* aluminium antimonide, 2D sheet, uniaxial strain ε_yy = -0.75%, y in-plane and ⊥ shortest lattice vector: PBEsol mean distance to the nearest neighbour 2.789 Å, height between the outermost atoms 5.922 Å, shortest distance from Al to its first shell of neighbours 2.767 Å, longest distance from Al to its first shell of neighbours 2.813 Å, transverse strain in the plane 1.242 %
* CePdGa6 (P4/mmm), -3% biaxial strain in the (100) plane, other dimensions held: r²SCAN mean distance to the nearest neighbour 2.541 Å, shortest distance from Pd to its first shell of neighbours 2.502 Å, longest distance from Pd to its first shell of neighbours 2.533 Å
* tetragonal Zr4CAs4 (I4/mmm), +4.5% (001) biaxial strain, out-of-plane dimension fixed: PBEsol mean distance to the nearest neighbour 2.585 Å, shortest distance from Zr to its first shell of neighbours 2.424 Å, longest distance from Zr to its first shell of neighbours 2.695 Å
* orthorhombic Si3GeSn2 (Imm2), ε = +3% along [010], all other strain components zero: PBEsol mean distance to the nearest neighbour 2.490 Å, shortest distance from Si to its first shell of neighbours 2.416 Å, longest distance from Si to its first shell of neighbours 2.601 Å
* tetragonal RuTiCa2O6 (I4/m), fixed Sr2TiRuO6 cell: PBE mean distance to the nearest neighbour 2.089 Å, mean distance from the Ca site to its 12 nearest neighbours 2.798 Å
* B8 FeO (P63/mmc), +4.5% uniaxial strain along [11-20], other dimensions held: PBE mean distance to the nearest neighbour 2.158 Å, shortest distance from Fe to its first shell of neighbours 2.158 Å, longest distance from Fe to its first shell of neighbours 2.175 Å
* NbOBrI, 2D sheet, in-plane ε_xx = ε_yy = -0.75%: PBEsol mean distance to the nearest neighbour 2.311 Å, height between the outermost atoms 4.189 Å, shortest distance from I to its first shell of neighbours 2.856 Å, longest distance from I to its first shell of neighbours 2.856 Å
* trigonal dicalcium nitride hydride (P-3m1), fixed Ca2NF cell: PBEsol mean distance to the nearest neighbour 2.426 Å, mean distance from the H site to its 6 nearest neighbours 2.640 Å
* NbVS4, 2D sheet, in-plane ε_xx = ε_yy = +4%: LDA mean distance to the nearest neighbour 2.385 Å, height between the outermost atoms 2.990 Å, shortest distance from V to its first shell of neighbours 2.365 Å, longest distance from V to its first shell of neighbours 2.382 Å
* trigonal FeLiS2 (P-3m1), [0001]–[1-100] shear strain: +1.8%: LDA mean distance to the nearest neighbour 2.306 Å, shortest distance from Fe to its first shell of neighbours 2.244 Å, longest distance from Fe to its first shell of neighbours 2.253 Å
* HfMoFe2Sb2 (R3m), +1.5% biaxial strain in the (0001) plane, other dimensions held: PBEsol mean distance to the nearest neighbour 2.489 Å, shortest distance from Hf to its first shell of neighbours 2.635 Å, longest distance from Hf to its first shell of neighbours 3.004 Å
* monoclinic Zn5Pd5Zr2 (Cm), +1.6% (001) biaxial strain, out-of-plane dimension fixed: PBE mean distance to the nearest neighbour 2.635 Å, shortest distance from Pd to its first shell of neighbours 2.493 Å, longest distance from Pd to its first shell of neighbours 3.228 Å
* orthorhombic ordered Hf0.5Zr0.5WP2 (Pmm2), -2.25% (010) biaxial strain, out-of-plane dimension fixed: r²SCAN mean distance to the nearest neighbour 2.469 Å, shortest distance from W to its first shell of neighbours 2.408 Å, longest distance from W to its first shell of neighbours 2.506 Å
* trigonal MoVS2Se2 (P3m1), +1.5% (0001) biaxial strain, out-of-plane dimension fixed: PBE+D3(BJ) mean distance to the nearest neighbour 2.428 Å, shortest distance from V to its first shell of neighbours 2.353 Å, longest distance from V to its first shell of neighbours 2.500 Å
* trigonal V3Ta3C2N (P3), fixed Ta3Nb3C2N cell: r²SCAN mean distance to the nearest neighbour 2.143 Å, mean distance from the V site to its 3 nearest neighbours 2.114 Å
* hexagonal tantalum(III) nitride (P6_3/mmc), fixed MoN cell: PBEsol mean distance to the nearest neighbour 2.152 Å, mean distance from the Ta site to its 6 nearest neighbours 2.161 Å
* GeTaVS6, 2D sheet, ΔL/L_0 = +6% along the in-plane direction orthogonal to a shortest lattice vector, other dimensions clamped: LDA mean distance to the nearest neighbour 2.365 Å, height between the outermost atoms 2.754 Å, shortest distance from Ge to its first shell of neighbours 2.407 Å, longest distance from Ge to its first shell of neighbours 2.514 Å
* InGaSe2 (P63mc), -1.5% biaxial strain in the (0001) plane, other dimensions held: PBE+D3(BJ) mean distance to the nearest neighbour 2.555 Å, shortest distance from Ga to its first shell of neighbours 2.498 Å, longest distance from Ga to its first shell of neighbours 2.608 Å
* tetragonal Al5CuMoW (P4/mmm), +1.6% (001) biaxial strain, out-of-plane dimension fixed: PBE mean distance to the nearest neighbour 2.712 Å, shortest distance from W to its first shell of neighbours 2.712 Å, longest distance from W to its first shell of neighbours 2.752 Å
* PbSb2O6-type strontium metaantimonate (P-31m), ε = -3% along [0001], all other strain components zero: PBEsol mean distance to the nearest neighbour 2.057 Å, shortest distance from O to its first shell of neighbours 2.001 Å, longest distance from O to its first shell of neighbours 2.001 Å
* tetragonal dihafnium nitride (P4_2/mnm), +2.4% (110) biaxial strain, out-of-plane dimension fixed: PBEsol mean distance to the nearest neighbour 2.237 Å, shortest distance from N to its first shell of neighbours 2.217 Å, longest distance from N to its first shell of neighbours 2.275 Å
* tetragonal Nb4CN2 (I4/mmm), +1.5% (001) biaxial strain, out-of-plane dimension fixed: r²SCAN mean distance to the nearest neighbour 2.148 Å, shortest distance from N to its first shell of neighbours 2.176 Å, longest distance from N to its first shell of neighbours 2.245 Å
* CdAl2CGe (P3m1), on the lattice of ZnAl2CGe: PBE (remark: doubtful) mean distance to the nearest neighbour 2.291 Å, mean distance from the Cd site to its 15 nearest neighbours 3.226 Å
* In (I4/mmm), +3.6% biaxial strain in the (001) plane, other dimensions held: PBE mean distance to the nearest neighbour 3.425 Å
* akimotoite (magnesium metasilicate) (R-3), -3% (0001) biaxial strain, out-of-plane dimension fixed: PBE mean distance to the nearest neighbour 1.800 Å, shortest distance from Si to its first shell of neighbours 1.758 Å, longest distance from Si to its first shell of neighbours 1.823 Å
* tetragonal ZnCu2O4 (I4_1/amd), +2% (110) biaxial strain, out-of-plane dimension fixed: PBE mean distance to the nearest neighbour 1.888 Å, shortest distance from Cu to its first shell of neighbours 1.869 Å, longest distance from Cu to its first shell of neighbours 1.873 Å
* hexagonal WSi2 (P6222), +2.25% biaxial strain in the (10-10) plane, other dimensions held: r²SCAN mean distance to the nearest neighbour 2.609 Å, shortest distance from W to its first shell of neighbours 2.619 Å, longest distance from W to its first shell of neighbours 2.715 Å
* rhombohedral Sn3AgAu2 (R-3c), fixed Au2CuSn3 cell: PBEsol mean distance to the nearest neighbour 2.725 Å, mean distance from the Ag site to its 8 nearest neighbours 2.774 Å
* monoclinic Sn4AgAuPd4 (Pm), [100]–[010] shear strain: +3%: r²SCAN mean distance to the nearest neighbour 2.706 Å, shortest distance from Sn to its first shell of neighbours 2.631 Å, longest distance from Sn to its first shell of neighbours 3.074 Å
* rhombohedral In5N2As3 (R3m), ε = +1.6% along [0001], all other strain components zero: r²SCAN mean distance to the nearest neighbour 2.373 Å, shortest distance from In to its first shell of neighbours 2.172 Å, longest distance from In to its first shell of neighbours 2.684 Å
* L12 Pb3La (Pm-3m), +2% (001) biaxial strain, out-of-plane dimension fixed: r²SCAN mean distance to the nearest neighbour 3.534 Å, shortest distance from La to its first shell of neighbours 3.534 Å, longest distance from La to its first shell of neighbours 3.569 Å
* rhombohedral ordered In0.5Al1.5O3 (R3), +1.5% (10-10) biaxial strain, out-of-plane dimension fixed: PBE mean distance to the nearest neighbour 1.925 Å, shortest distance from Al to its first shell of neighbours 1.890 Å, longest distance from Al to its first shell of neighbours 2.078 Å